{"compound": "wolframite-type ScNbO4", "space_group": "P2/c", "method": "r2SCAN meta-GGA", "elastic Debye temperature [K]": 559.6}
{"compound": "cubic ordered AgI0.75Cl0.25", "space_group": "Pm-3m", "method": "GGA-PBEsol", "elastic Debye temperature [K]": 156.2}
{"compound": "trigonal InCdTlI6", "space_group": "P312", "method": "GGA-PBEsol", "elastic Debye temperature [K]": 99.76}
{"compound": "tetragonal BeNaP", "space_group": "P4/nmm", "method": "DFT-LDA", "elastic Debye temperature [K]": 560.0}
{"compound": "rhombohedral AlPt2La", "space_group": "R-3m", "method": "GGA-PBEsol", "elastic Debye temperature [K]": 224.0}
{"compound": "monoclinic InAlW2O8", "space_group": "Cm", "method": "HISS", "elastic Debye temperature [K]": 586.0}
{"compound": "SrTiNb2O8", "space_group": "C2/m", "method": "GGA-PBEsol", "elastic Debye temperature [K]": 352.6}
{"compound": "In3Al2N5", "space_group": "I-4m2", "method": "r2SCAN meta-GGA", "elastic Debye temperature [K]": 504.9}
{"compound": "Ba4Hf3TiO12", "space_group": "Amm2", "method": "GGA-PBEsol", "elastic Debye temperature [K]": 487.2}
{"compound": "tetragonal AgPdPtSi", "space_group": "P4mm", "method": "GGA-PBEsol", "elastic Debye temperature [K]": 267.1}
{"compound": "AgSbSe", "space_group": "C2/m", "method": "GGA-PBEsol", "elastic Debye temperature [K]": 167.6}
{"compound": "monoclinic Al2Cu2SO3", "space_group": "Pm", "method": "GGA-PBEsol", "elastic Debye temperature [K]": 429.4}